{"formula": "orthorhombic As1 S3 Sc1", "sg": "Pnma", "case": "H at an interstitial site (H_i), optimal growth conditions for forming the defect", "xc": "r2SCAN+rVV10 with HSE06 band edges", "formation energy with Fermi level in mid gap [eV]": 0.54}